DFT results

MgZnO2 (Pmc21), substitutional As impurity at the Mg site, alloy with an ordered atomic arrangement | DFT (r2SCAN) | Bader charge of the As atom in charge state +3: 2.82 e | Bader charge of the As atom in charge state +1: 1.73 e